Computed values

formula; space group; case; theory; heat of formation [eV atom⁻¹]; measured
Co4Fe5Pd; P4/mmm; -; GGA-PBE; 0.0; -
AgAlNi2; Fm-3m; -; GGA-PBEsol; -0.2; -
phenacite-type germanium(IV) nitride; -; started as P63; PET-OMAD-S (machine-learned potential); -0.2; Ge3N4 (phase not stated): formation enthalpy -65.3 kJ/mol, or -0.0967 eV/atom (298 K)
CdHgSe2; P-4m2; -; RPBE; -0.3; -
zinc metastannate; R32; -; GGA-PBEsol; -1.6; -
Hf3N2O3; Cmc21; -; GGA-PBEsol; -2.8; -
RuMoCN; P63mc; -; SevenNet-l3i5 (machine-learned potential); 0.2; -
Zr4Ta4SiCN4; C222; -; GGA-PBEsol; -0.9; -